Relaxed structures from a DFT study of Gd in place of Hf at the head-to-tail 90° domain wall on (011) in polar orthorhombic (Pca21) Hf0.5Zr0.5O2

They can include metastable forms and reference structures, such as a clean host or a free molecule. Learned potentials proposed many of the starting structures, and made any amorphous part.

The defect with the wall at one place (GdHf43O176Zr44, charge -1), relaxed in r2SCAN+rVV10:
264
Lattice="7.1427 5.2514 0 0 10.5027 0 3.5713 -0.0123 39.4817" pbc="T T T"
O 1.471 3.409 0.332
O 1.471 8.661 0.333
O 4.935 3.73 0.799
O 1.53 6.104 0.8
O 4.935 8.981 0.799
O 1.532 11.355 0.801
Zr 3.216 2.509 0.926
Zr 3.216 7.76 0.925
Zr 6.752 7.957 0.861
Zr 6.752 13.207 0.86
O 5.073 6.359 0.992
O 5.074 11.61 0.993
O 6.833 9.707 2.196
O 6.833 14.959 2.196
O 2.998 4.124 2.508
O 2.998 9.375 2.508
Hf 4.887 5.073 2.628
O 7.174 7.103 2.642
Hf 4.887 10.325 2.628
O 7.174 12.355 2.642
O 3.202 6.717 2.741
O 3.203 11.968 2.741
Hf 1.357 5.426 2.765
Hf 1.357 10.677 2.765
O 4.985 8.598 3.892
O 4.985 13.849 3.892
Zr 3.034 2.784 4.423
O 1.191 3.824 4.363
O 5.412 5.967 4.37
Zr 3.035 8.036 4.423
O 1.191 9.075 4.363
O 5.412 11.218 4.371
O 1.446 1.197 4.622
O 1.446 6.448 4.622
Zr 6.69 7.726 4.569
Zr 6.69 12.978 4.569
O 3.204 4.538 5.691
O 3.204 9.79 5.691
O 3.692 7.173 6.148
O 6.506 9.316 6.145
O 3.691 12.424 6.148
O 6.506 14.568 6.144
Hf 1.226 5.088 6.213
Hf 1.226 10.34 6.213
Hf 4.9 5.419 6.345
Hf 4.9 10.671 6.345
O 6.769 6.661 6.409
O 6.769 11.912 6.409
O 1.397 3.343 7.439
O 1.397 8.594 7.438
O 4.72 3.848 7.932
O 1.872 5.956 7.926
O 4.72 9.099 7.932
O 1.872 11.207 7.926
Zr 6.562 8.039 8.015
Zr 6.562 13.291 8.016
Zr 3.098 2.478 8.127
Zr 3.098 7.729 8.127
O 4.975 6.462 8.206
O 4.975 11.713 8.206
O 6.749 4.527 9.303
O 6.749 9.778 9.304
O 2.923 4.062 9.706
O 7.253 7.158 9.713
O 2.923 9.313 9.707
O 7.253 12.41 9.713
Hf 4.758 5.104 9.795
Hf 4.758 10.355 9.795
Hf 1.325 5.406 9.924
Hf 1.325 10.658 9.923
O 3.153 6.671 9.976
O 3.153 11.923 9.976
O 4.928 3.374 11.043
O 4.928 8.625 11.044
O 1.216 3.814 11.506
O 5.33 6.016 11.494
O 1.215 9.066 11.506
O 5.329 11.267 11.494
Zr 2.999 2.743 11.616
Zr 2.998 7.995 11.616
Zr 6.663 7.768 11.684
Zr 6.664 13.02 11.684
O 1.381 1.167 11.783
O 1.381 6.418 11.783
O 3.184 4.428 13.086
O 3.184 9.68 13.086
O 6.531 4.135 13.152
O 6.532 9.387 13.152
O 3.564 1.819 13.335
O 3.563 7.07 13.335
Hf 8.315 10.353 13.404
Hf 8.315 15.604 13.404
Hf 4.919 5.399 13.51
O 6.64 6.74 13.486
Hf 4.919 10.651 13.511
O 6.64 11.992 13.487
O 1.38 3.384 14.656
O 1.379 8.636 14.655
O 5.071 3.74 15.132
O 5.071 8.991 15.132
Zr 3.25 2.717 15.236
O 8.414 6.079 15.168
Zr 3.25 7.968 15.237
O 8.415 11.33 15.168
Zr 6.786 7.738 15.319
Zr 6.786 12.989 15.319
O 4.919 6.37 15.366
O 4.92 11.621 15.367
O 3.158 4.469 16.522
O 3.158 9.72 16.521
O 7.002 4.099 16.856
O 7.002 9.35 16.856
O 2.784 1.861 16.995
Hf 5.11 5.06 17
O 2.784 7.113 16.996
Hf 5.11 10.311 17
Hf 8.631 5.417 17.149
O 6.782 6.686 17.122
Hf 8.631 10.668 17.149
O 6.783 11.938 17.122
O 4.997 3.321 18.216
O 4.996 8.571 18.217
O 4.545 5.946 18.724
O 8.806 9.077 18.711
O 4.545 11.197 18.722
O 8.804 14.33 18.712
Zr 6.951 8.032 18.804
Zr 6.951 13.285 18.803
Zr 3.294 2.458 18.944
Zr 3.292 7.711 18.947
O 8.542 6.451 18.993
O 8.543 11.701 18.995
O 6.769 4.551 20.01
O 6.771 9.799 20.007
O 3.489 4.039 20.493
O 6.264 7.173 20.504
O 3.487 9.294 20.492
O 6.261 12.425 20.499
Hf 8.755 5.075 20.587
Hf 8.759 10.319 20.583
Hf 5.075 5.414 20.72
Hf 5.078 10.662 20.722
O 3.211 1.382 20.775
O 3.212 6.635 20.778
O 8.565 8.554 21.745
O 8.565 13.813 21.736
O 5.283 3.848 22.287
O 8.073 5.931 22.287
O 5.284 9.106 22.286
O 8.063 11.176 22.271
Zr 3.413 2.781 22.382
Zr 3.412 8.047 22.382
Zr 6.875 7.707 22.511
Zr 6.883 12.951 22.504
O 5.003 6.47 22.573
O 5.003 11.72 22.569
O 3.208 4.557 23.544
O 3.221 9.83 23.546
O 2.627 7.205 24.036
O 2.697 1.932 24.075
O 7.093 4.015 24.075
Hf 5.216 5.068 24.139
O 7.082 9.286 24.06
Hf 5.216 10.335 24.162
Hf 8.668 5.414 24.303
Hf 8.662 10.669 24.286
O 6.788 11.879 24.348
O 6.803 6.628 24.369
O 5.016 8.588 25.335
O 5.019 3.355 25.395
O 4.415 5.979 25.721
O 8.941 14.37 25.821
O 8.861 9.123 25.852
O 4.519 11.197 25.867
Zr 7.012 8.049 25.959
Zr 7.041 13.291 25.955
Zr 3.312 2.454 26.098
Zr 3.318 7.701 26.072
O 8.573 11.722 26.143
O 8.613 6.471 26.158
O 6.968 4.501 27.109
O 6.806 9.846 27.147
O 3.397 3.933 27.689
Hf 8.83 5.063 27.747
O 6.364 7.27 27.68
O 3.537 9.266 27.681
Hf 8.782 10.334 27.745
O 6.268 12.451 27.676
Gd 5.117 5.353 27.845
O 3.15 6.669 27.947
Hf 5.106 10.667 27.875
O 3.244 1.364 27.956
O 8.564 8.611 29.026
O 8.594 13.839 28.984
O 8.116 5.937 29.464
Zr 3.452 8.021 29.544
O 5.308 9.123 29.471
O 8.08 11.181 29.471
Zr 3.413 2.76 29.552
O 5.261 3.769 29.581
Zr 6.883 7.709 29.675
O 5.015 11.682 29.745
Zr 6.898 12.954 29.668
O 4.989 6.528 29.852
O 3.227 4.542 30.812
O 3.241 9.782 30.803
O 7.088 4.037 31.283
Hf 5.225 5.08 31.329
O 9.871 7.156 31.282
O 7.07 9.291 31.298
Hf 5.227 10.335 31.324
O 9.821 12.429 31.267
Hf 8.667 10.656 31.447
Hf 8.676 5.401 31.453
O 6.838 6.634 31.548
O 6.798 11.901 31.538
O 5.037 3.34 32.598
O 5.03 8.576 32.563
O 4.554 5.941 33.053
Zr 7.017 8.017 33.126
O 8.857 9.082 33.07
O 4.56 11.19 33.056
Zr 7.016 13.275 33.127
O 8.856 14.34 33.073
Zr 3.334 2.46 33.243
Zr 3.327 7.71 33.224
O 8.602 6.439 33.339
O 8.588 11.687 33.331
O 6.826 4.505 34.45
O 6.822 9.752 34.447
O 6.317 7.143 34.843
O 3.506 9.295 34.846
O 6.322 12.393 34.845
O 3.5 4.046 34.853
Hf 8.817 5.087 34.911
Hf 8.812 10.339 34.908
Hf 5.103 5.391 35.029
Hf 5.106 10.642 35.034
O 3.27 1.407 35.104
O 3.263 6.66 35.094
O 8.639 8.617 36.196
O 8.641 13.869 36.196
O 5.215 3.802 36.649
O 8.232 5.996 36.625
O 8.231 11.246 36.624
Zr 3.433 2.73 36.728
Zr 3.433 7.978 36.721
O 5.214 9.053 36.651
Zr 6.904 7.75 36.793
Zr 6.905 13.002 36.794
O 5.034 6.399 36.9
O 5.038 11.653 36.905
O 10.385 9.656 38.236
O 10.385 14.908 38.235
O 7.03 4.1 38.322
O 7.03 9.351 38.323
Hf 5.25 5.093 38.519
O 9.998 7.056 38.454
Hf 5.25 10.343 38.52
O 9.999 12.307 38.452
Hf 8.649 5.379 38.615
O 6.907 6.713 38.608
Hf 8.649 10.631 38.615
O 6.91 11.965 38.609

The defect with the wall at one place (GdHf43O176Zr44, charge -1), relaxed in r2SCAN+rVV10:
264
Lattice="7.1427 5.2514 0 0 10.5027 0 3.5713 -0.0123 39.4817" pbc="T T T"
O 1.445 3.389 0.279
O 1.445 8.641 0.279
O 4.895 3.747 0.757
O 1.556 6.083 0.794
O 4.895 8.998 0.756
O 1.556 11.335 0.794
Zr 3.181 2.491 0.945
Zr 3.181 7.743 0.945
Zr 6.717 7.976 0.861
Zr 6.717 13.228 0.861
O 5.048 6.377 0.991
O 5.047 11.629 0.992
O 6.809 9.728 2.145
O 6.809 14.98 2.145
O 2.964 4.103 2.481
O 2.964 9.354 2.481
Hf 4.856 5.066 2.624
O 7.185 7.121 2.62
Hf 4.856 10.317 2.624
O 7.186 12.372 2.619
O 3.186 6.691 2.748
O 3.185 11.943 2.749
Hf 1.336 5.423 2.774
Hf 1.336 10.674 2.774
O 4.972 8.577 3.841
O 4.971 13.829 3.84
O 1.162 3.834 4.336
O 5.424 5.952 4.348
O 1.161 9.083 4.336
O 5.424 11.202 4.346
Zr 3.015 2.788 4.428
Zr 3.016 8.038 4.428
O 1.424 1.206 4.62
O 1.425 6.458 4.618
Zr 6.675 7.717 4.571
Zr 6.672 12.966 4.569
O 3.198 4.557 5.634
O 3.196 9.806 5.631
O 3.704 7.18 6.128
O 6.48 9.3 6.116
O 3.707 12.431 6.123
O 6.478 14.547 6.117
Hf 1.211 5.081 6.212
Hf 1.207 10.325 6.207
Hf 4.892 5.42 6.344
Hf 4.889 10.668 6.346
O 6.755 6.64 6.403
O 6.756 11.89 6.4
O 1.402 3.315 7.359
O 1.402 8.559 7.369
O 4.684 3.853 7.912
O 1.895 5.937 7.911
O 4.683 9.112 7.911
O 1.904 11.181 7.895
Zr 6.555 8.052 8.006
Zr 6.554 13.29 8.006
Zr 3.083 2.454 8.128
Zr 3.091 7.712 8.136
O 4.963 6.475 8.198
O 4.964 11.725 8.194
O 6.758 4.563 9.168
O 6.746 9.836 9.17
O 2.873 4.021 9.699
O 7.34 7.211 9.66
O 2.884 9.291 9.684
O 7.27 12.442 9.699
Hf 4.75 5.074 9.763
Hf 4.75 10.34 9.785
Hf 1.299 5.42 9.927
Hf 1.304 10.674 9.911
O 3.163 6.633 9.993
O 3.179 11.884 9.972
O 4.946 3.361 11.02
O 4.95 8.593 10.959
O 5.553 5.983 11.344
O 8.168 9.124 11.445
O 1.106 9.129 11.476
O 5.448 11.202 11.49
Zr 2.925 2.793 11.578
Zr 2.954 8.055 11.582
Zr 6.648 7.707 11.696
Zr 6.654 12.962 11.722
O 1.393 1.225 11.767
O 1.353 6.477 11.782
O 2.997 4.506 12.733
O 3.16 9.852 12.771
O 3.697 1.953 13.299
O 3.602 7.275 13.303
O 6.429 9.271 13.304
O 6.569 14.441 13.313
Hf 8.279 10.319 13.37
Hf 8.327 15.591 13.369
Gd 4.849 5.357 13.467
Hf 4.861 10.672 13.498
O 6.816 6.673 13.571
O 6.721 11.873 13.58
O 1.372 3.341 14.607
O 1.402 8.616 14.651
O 1.886 0.684 15.094
O 1.85 5.942 15.087
O 4.658 9.128 15.094
O 4.705 3.774 15.204
Zr 6.514 8.025 15.168
Zr 6.553 13.268 15.175
Zr 3.068 2.457 15.29
Zr 3.083 7.714 15.297
O 4.95 11.687 15.368
O 4.977 6.532 15.476
O 6.739 4.546 16.437
O 6.725 9.785 16.427
O 2.878 4.041 16.906
O 7.287 7.182 16.891
O 2.897 9.296 16.922
Hf 4.74 10.339 16.948
O 7.236 12.411 16.905
Hf 4.742 5.085 16.951
Hf 8.442 5.41 17.07
Hf 8.433 10.657 17.077
O 3.167 1.403 17.161
O 3.127 6.639 17.172
O 4.929 3.346 18.223
O 4.935 8.581 18.187
O 5.41 5.947 18.676
Zr 2.949 8.021 18.75
O 8.253 9.094 18.696
O 5.404 11.195 18.68
O 8.252 14.338 18.693
Zr 2.95 2.776 18.751
Zr 6.639 7.715 18.847
Zr 6.632 12.968 18.867
O 8.521 6.44 18.954
O 8.506 11.695 18.962
O 3.139 4.508 20.077
O 3.143 9.755 20.074
O 3.642 1.893 20.469
O 6.467 4.052 20.476
Hf 8.297 5.093 20.532
O 3.648 7.146 20.467
O 6.461 9.3 20.469
Hf 8.292 10.343 20.536
Hf 4.863 5.395 20.652
O 6.702 6.666 20.717
Hf 4.86 10.647 20.657
O 6.695 11.916 20.727
O 8.467 8.623 21.822
O 8.469 13.874 21.822
O 8.874 6.001 22.249
O 8.873 11.254 22.25
O 4.754 3.804 22.274
Zr 6.535 7.98 22.346
O 4.755 9.056 22.275
Zr 3.062 2.505 22.418
Zr 3.063 7.756 22.417
Zr 6.536 13.236 22.352
O 4.932 6.402 22.523
O 4.928 11.656 22.528
O 2.937 4.107 23.943
O 6.726 4.409 23.863
O 2.937 9.358 23.943
O 6.726 9.66 23.862
Hf 4.718 5.098 24.142
O 7.107 7.059 24.078
Hf 4.719 10.348 24.144
O 7.108 12.311 24.081
O 3.056 1.47 24.232
Hf 8.461 5.386 24.241
O 3.059 6.721 24.231
Hf 8.461 10.637 24.24
O 4.925 3.401 25.438
O 4.925 8.652 25.439
O 4.859 6.094 25.908
O 8.607 8.976 25.904
O 4.858 11.346 25.908
O 8.606 14.228 25.904
Zr 3.182 2.5 26.034
Zr 3.182 7.751 26.033
Zr 6.789 7.953 25.966
Zr 6.789 13.204 25.968
O 8.465 6.354 26.1
O 8.467 11.605 26.1
O 6.707 4.452 27.3
O 6.708 9.704 27.3
O 3.4 4.115 27.616
O 3.4 9.367 27.616
Hf 8.654 5.067 27.734
O 6.362 7.1 27.747
Hf 8.654 10.318 27.734
O 6.362 12.351 27.748
O 3.192 1.457 27.85
O 3.193 6.708 27.85
Hf 5.04 5.42 27.873
Hf 5.04 10.671 27.873
O 8.554 8.592 28.998
O 8.554 13.843 28.998
Zr 3.363 2.779 29.53
O 5.207 3.819 29.469
O 8.125 5.96 29.477
Zr 3.362 8.03 29.53
O 5.207 9.07 29.469
O 8.125 11.212 29.477
O 4.951 6.443 29.729
Zr 6.849 7.72 29.675
O 4.951 11.694 29.729
Zr 6.849 12.972 29.675
O 3.192 4.533 30.796
O 3.192 9.785 30.796
O 7.033 4.059 31.251
Hf 5.171 5.083 31.32
O 9.847 7.167 31.254
O 7.033 9.31 31.251
Hf 5.171 10.334 31.32
O 9.847 12.418 31.254
Hf 8.639 5.414 31.452
O 6.77 6.655 31.516
Hf 8.639 10.665 31.452
O 6.77 11.906 31.516
O 4.999 3.337 32.544
O 4.999 8.588 32.544
O 4.524 5.95 33.032
O 8.819 9.094 33.038
O 4.524 11.201 33.032
O 8.819 14.345 33.038
Zr 6.977 8.034 33.122
Zr 6.977 13.285 33.122
Zr 3.298 2.472 33.234
Zr 3.298 7.723 33.234
O 8.564 6.456 33.313
O 8.564 11.707 33.313
O 6.79 4.521 34.41
O 6.79 9.773 34.41
O 3.473 4.056 34.813
O 6.285 7.153 34.819
O 3.473 9.307 34.813
O 6.286 12.404 34.82
Hf 8.781 5.098 34.902
Hf 8.781 10.349 34.902
Hf 5.071 5.401 35.03
Hf 5.071 10.652 35.03
O 3.243 1.414 35.082
O 3.243 6.665 35.082
O 8.611 8.619 36.15
O 8.611 13.871 36.15
O 5.18 3.808 36.612
O 8.21 6.011 36.601
O 5.18 9.06 36.612
O 8.21 11.262 36.601
Zr 3.398 2.737 36.722
Zr 3.398 7.989 36.722
Zr 6.875 7.763 36.79
Zr 6.875 13.014 36.791
O 5.015 6.412 36.889
O 5.015 11.664 36.889
O 10.354 9.673 38.193
O 10.354 14.924 38.194
O 7.007 4.13 38.257
O 7.007 9.382 38.257
O 9.976 7.063 38.442
O 9.976 12.315 38.442
Hf 5.224 5.095 38.51
Hf 5.224 10.347 38.51
Hf 8.62 5.394 38.617
O 6.899 6.736 38.593
Hf 8.62 10.645 38.617
O 6.899 11.987 38.593

The defect with the wall at one place (GdHf43O176Zr44, charge -1), relaxed in r2SCAN+rVV10:
264
Lattice="7.1427 5.2514 0 0 10.5027 0 3.5713 -0.0123 39.4817" pbc="T T T"
O 1.469 3.402 0.301
O 1.469 8.653 0.301
O 4.929 3.74 0.773
O 1.547 6.098 0.792
O 4.929 8.991 0.773
O 1.547 11.35 0.791
Zr 3.21 2.505 0.929
Zr 3.21 7.756 0.929
Zr 6.747 7.966 0.858
Zr 6.747 13.217 0.858
O 5.072 6.37 0.988
O 5.072 11.621 0.988
O 6.831 9.718 2.167
O 6.831 14.969 2.167
O 2.991 4.119 2.487
O 2.991 9.37 2.487
Hf 4.882 5.073 2.622
O 7.186 7.113 2.628
Hf 4.882 10.324 2.622
O 7.186 12.364 2.628
O 3.202 6.709 2.738
O 3.202 11.96 2.738
Hf 1.355 5.428 2.765
Hf 1.355 10.679 2.765
O 4.985 8.593 3.863
O 4.985 13.844 3.863
O 1.185 3.831 4.343
O 1.185 9.082 4.343
Zr 3.032 2.789 4.42
O 5.422 5.964 4.355
Zr 3.032 8.04 4.42
O 5.422 11.215 4.355
O 1.442 1.205 4.615
O 1.442 6.457 4.615
Zr 6.689 7.727 4.566
Zr 6.689 12.978 4.566
O 3.205 4.548 5.662
O 3.205 9.799 5.662
O 3.699 7.178 6.131
O 6.502 9.316 6.125
O 3.699 12.429 6.131
O 6.502 14.567 6.125
Hf 1.224 5.09 6.207
Hf 1.223 10.341 6.207
Hf 4.9 5.422 6.341
Hf 4.9 10.673 6.341
O 6.765 6.658 6.4
O 6.765 11.909 6.4
O 1.397 3.34 7.411
O 1.397 8.592 7.412
O 4.716 3.854 7.91
O 1.877 5.957 7.908
O 4.717 9.106 7.911
O 1.878 11.208 7.907
Zr 6.561 8.043 8.01
Zr 6.561 13.294 8.01
Zr 3.097 2.482 8.123
Zr 3.098 7.733 8.123
O 4.971 6.469 8.196
O 4.971 11.72 8.195
O 6.75 4.533 9.281
O 6.749 9.784 9.283
O 2.921 4.064 9.683
O 7.259 7.161 9.694
O 2.923 9.316 9.682
O 7.255 12.411 9.695
Hf 4.757 5.107 9.789
Hf 4.757 10.36 9.789
Hf 1.326 5.407 9.919
Hf 1.327 10.658 9.917
O 3.146 6.672 9.962
O 3.147 11.923 9.963
O 4.928 3.372 11.014
O 4.928 8.626 11.014
O 1.226 3.813 11.486
O 5.317 6.029 11.476
O 1.227 9.061 11.482
O 5.318 11.28 11.482
Zr 3.005 2.742 11.613
Zr 3.006 7.992 11.611
Zr 6.667 7.778 11.674
Zr 6.666 13.025 11.678
O 1.378 1.167 11.77
O 1.376 6.418 11.772
O 6.532 4.159 13.094
O 3.195 4.426 13.077
O 6.53 9.414 13.104
O 3.194 9.677 13.072
O 3.554 1.813 13.33
O 3.554 7.063 13.328
Hf 8.317 10.352 13.399
Hf 8.318 15.596 13.39
Hf 4.927 5.41 13.509
O 6.627 6.761 13.466
Hf 4.923 10.664 13.51
O 6.631 12.01 13.478
O 1.381 3.367 14.613
O 1.38 8.614 14.618
O 5.106 3.759 15.111
O 5.097 9 15.115
Zr 3.268 2.754 15.224
O 8.346 6.042 15.16
Zr 3.261 7.98 15.227
O 8.38 11.31 15.171
Zr 6.807 7.711 15.329
Zr 6.801 12.972 15.34
O 4.928 6.388 15.359
O 4.926 11.643 15.369
O 3.181 4.51 16.467
O 3.162 9.735 16.475
O 7.019 4.084 16.846
O 2.695 1.917 16.947
O 7.031 9.314 16.864
Hf 5.131 5.07 16.999
O 2.781 7.134 16.985
Hf 5.129 10.293 16.974
Hf 8.641 5.419 17.146
O 6.762 6.661 17.129
O 6.792 11.913 17.142
Hf 8.651 10.667 17.162
O 5.007 3.345 18.217
O 5.008 8.614 18.286
O 4.449 11.244 18.582
O 1.747 3.839 18.672
O 4.536 5.95 18.73
O 8.808 14.348 18.702
Zr 6.997 8.036 18.802
Zr 6.966 13.296 18.804
Zr 3.301 2.45 18.933
O 8.533 6.459 18.989
Zr 3.292 7.703 18.965
O 8.578 11.711 19.004
O 6.782 4.58 20.013
O 6.943 9.737 19.973
O 3.508 4.018 20.531
O 6.262 7.189 20.531
O 3.364 9.19 20.542
O 6.356 12.51 20.531
Hf 8.746 5.077 20.6
Hf 8.797 10.306 20.601
Hf 5.085 5.411 20.73
Gd 5.094 10.599 20.698
O 3.123 1.414 20.794
O 3.219 6.614 20.807
O 8.573 8.583 21.843
O 8.541 13.858 21.887
O 5.283 3.864 22.323
O 8.058 5.925 22.326
O 8.092 11.183 22.318
Zr 3.426 2.765 22.398
Zr 3.386 8.01 22.407
O 5.237 9.014 22.433
Zr 6.875 7.698 22.523
Zr 6.859 12.954 22.529
O 4.993 6.426 22.597
O 4.964 11.773 22.704
O 3.217 4.53 23.65
O 3.204 9.793 23.661
O 2.652 1.925 24.121
O 7.049 4.033 24.149
O 2.702 7.154 24.135
O 7.068 9.281 24.134
Hf 5.203 5.075 24.177
Hf 5.201 10.324 24.18
Hf 8.643 5.403 24.301
Hf 8.652 10.649 24.307
O 6.773 6.643 24.393
O 6.813 11.879 24.402
O 5.002 3.312 25.401
O 5.009 8.578 25.436
O 4.525 5.93 25.908
O 8.846 9.093 25.926
O 4.52 11.185 25.905
O 8.847 14.337 25.923
Zr 6.995 8.027 25.978
Zr 6.997 13.272 25.977
Zr 3.303 2.447 26.077
Zr 3.31 7.7 26.096
O 8.564 6.438 26.184
O 8.578 11.692 26.192
O 6.793 4.532 27.233
O 6.796 9.789 27.235
O 3.505 4.031 27.701
O 6.282 7.162 27.698
O 3.499 9.285 27.708
O 6.277 12.414 27.696
Hf 8.787 5.074 27.754
Hf 8.793 10.325 27.757
Hf 5.092 5.404 27.879
Hf 5.089 10.656 27.874
O 3.222 1.391 27.958
O 3.228 6.641 27.967
O 8.59 8.57 28.977
O 8.589 13.821 28.977
Zr 3.437 2.773 29.545
O 5.286 3.838 29.492
O 8.109 5.934 29.477
O 5.286 9.089 29.491
O 8.11 11.187 29.477
Zr 3.437 8.027 29.551
Zr 6.892 7.703 29.66
Zr 6.891 12.954 29.659
O 5.013 6.445 29.756
O 5.01 11.694 29.751
O 3.234 4.537 30.798
O 3.234 9.788 30.8
O 7.083 4.038 31.27
Hf 5.229 5.078 31.326
O 9.866 7.165 31.264
O 7.083 9.289 31.27
Hf 5.229 10.33 31.325
O 9.865 12.416 31.266
Hf 8.674 5.407 31.452
O 6.811 6.645 31.531
Hf 8.675 10.658 31.451
O 6.809 11.896 31.53
O 5.035 3.329 32.552
O 5.035 8.58 32.551
O 4.557 5.941 33.042
O 4.557 11.192 33.042
Zr 7.019 8.024 33.121
O 8.86 9.089 33.055
Zr 7.019 13.276 33.121
O 8.859 14.341 33.055
Zr 3.334 2.462 33.232
Zr 3.334 7.714 33.234
O 8.597 6.447 33.324
O 8.596 11.698 33.324
O 6.823 4.512 34.421
O 6.823 9.764 34.421
O 3.507 4.047 34.829
O 6.316 7.149 34.829
O 3.507 9.299 34.829
O 6.316 12.4 34.829
Hf 8.815 5.09 34.904
Hf 8.815 10.342 34.904
Hf 5.106 5.396 35.029
Hf 5.106 10.647 35.029
O 3.27 1.408 35.09
O 3.27 6.659 35.09
O 8.64 8.616 36.167
O 8.641 13.867 36.168
O 5.215 3.807 36.628
O 8.23 5.999 36.609
O 5.215 9.059 36.628
O 8.23 11.25 36.609
Zr 3.432 2.734 36.72
Zr 3.432 7.985 36.721
Zr 6.905 7.755 36.79
Zr 6.905 13.007 36.79
O 5.04 6.409 36.894
O 5.04 11.66 36.894
O 10.383 9.668 38.206
O 10.383 14.92 38.206
O 7.033 4.112 38.289
O 7.033 9.364 38.289
O 9.996 7.063 38.442
O 9.996 12.314 38.442
Hf 5.251 5.095 38.511
Hf 5.251 10.347 38.511
Hf 8.648 5.387 38.613
O 6.916 6.722 38.598
Hf 8.648 10.638 38.613
O 6.916 11.974 38.598
